First-principles data

Compound, Case, Theory, Remark, "log10 of the uptake rate ratio, TiN(100) versus Si₃N₄, 150 °C", "log10 of the uptake rate ratio, TiN(100) versus Si₃N₄, 250 °C", "log10 of the uptake rate ratio, TiN(100) versus Si₃N₄, 350 °C"
bare (100)-oriented TiN relative to amorphous Si₃N₄ with surface group densities of 4.3 nm⁻² for NH₂ and 4.3 nm⁻² for NH, "initial uptake of bis(ethylcyclopentadienyl)ruthenium after the inhibitor butyltrihydroxysilane (100 Pa; a full layer wherever it stays), precursor partial pressure 10 Pa", transition-state theory on optB88-vdW//r2SCAN+rVV10 (no better than guessing on published processes), "r2SCAN+rVV10 missed its lab check on sticking probabilities; first steps on ideal surfaces, not a film's selectivity; one patch of a glass that a learned potential made; the slab has a lower form; this approach missed its lab check on selectivity; uptake on Si3N4 may be too high; uptake on TiN(100) may be too low", -74.9, -60.5, -50.7